Q: What does r²SCAN give for a Ga atom (bonded to 5 O; 2.56 Å from the defect) at interstitial H (charge +1; as a hydroxyl; nearest metals Ga at 2.5 Å, Ga at 2.6 Å, Ga at 2.6 Å, Ga at 2.7 Å and Ga at 3.3 Å) in non-crystalline Ga-Zn oxide of metal composition Ga:Zn = 5:1 (remark: not checked against measurements; a learned potential made the glass; includes a lasting rearrangement of the glass; without the cell's charged background, about 0.2 eV higher per unit of positive charge; with the core hole its sign may differ)?
A: The initial-state Ga 1s binding-energy shift (relative to its element's mean in the defect-free film) is 0.22 eV and the initial-state Ga 1s binding-energy shift (relative to the same atom without the defect) is -0.09 eV.

Q: What does r²SCAN give for a Ga atom (bonded to 4 O; 3.36 Å from the defect) at an O vacancy (charge +2; the missing O was bonded to 4 Zn; nearest metals Zn at 2.3 Å, Zn at 2.5 Å, Zn at 2.7 Å, Zn at 2.7 Å and Ga at 3.3 Å) in amorphous Ga-Zn oxide (Ga:Zn = 1:1) (remark: not checked against measurements; a learned potential made the glass; without the cell's charged background, about 0.2 eV higher per unit of positive charge; with the core hole its sign may differ)?
A: The initial-state Ga 1s binding-energy shift (relative to its element's mean in the defect-free film) is -0.12 eV and the initial-state Ga 1s binding-energy shift (relative to the same atom without the defect) is -0.14 eV.

Q: What does r²SCAN give for a Ga atom (bonded to 4 O; 3.20 Å from the defect) at an O vacancy holding one H (charge +1; as H on metal; the missing O was bonded to 2 In and 1 Ga; nearest metals In at 2.0 Å, Ga at 2.0 Å, In at 2.1 Å, Ga at 3.2 Å and Zn at 3.6 Å) in amorphous oxide with a metal composition of In:Ga:Zn = 2:1:2 (remark: not checked against measurements; a learned potential made the glass; includes a lasting rearrangement of the glass; without the cell's charged background, about 0.2 eV higher per unit of positive charge; with the core hole its sign may differ)?
A: The initial-state Ga 1s binding-energy shift (relative to its element's mean in the defect-free film) is -0.10 eV and the initial-state Ga 1s binding-energy shift (relative to the same atom without the defect) is -0.18 eV.

Q: What does r²SCAN give for a Ga atom (bonded to 4 O; 2.51 Å from the defect) at an O vacancy holding two H (charge +2; as one H on metal and a hydroxyl; the missing O was bonded to 2 Ga and 1 Zn; nearest metals Ga at 1.7 Å, Zn at 2.0 Å, Ga at 2.5 Å, Zn at 2.9 Å and Ga at 3.1 Å) in amorphous Ga-Zn oxide (Ga:Zn = 2:1) (remark: not checked against measurements; a learned potential made the glass; includes a lasting rearrangement of the glass; without the cell's charged background, about 0.2 eV higher per unit of positive charge; with the core hole its sign may differ)?
A: The initial-state Ga 1s binding-energy shift (relative to its element's mean in the defect-free film) is 0.28 eV and the initial-state Ga 1s binding-energy shift (relative to the same atom without the defect) is -0.06 eV.